Simulation summary

At the DFT (PBE) level, MnFePt6 (I4/mmm) shows an electronic DOS in a window of about ±0.4 eV centered on the Fermi energy of 0.903 states/eV per atom and a maximum atom-resolved spin moment of 3.722 μB. According to r2SCAN meta-GGA, TaNb2Ru9 (Cmmm) has an electronic DOS in a window of about ±0.4 eV centered on the Fermi energy of 1.081 states/eV per atom.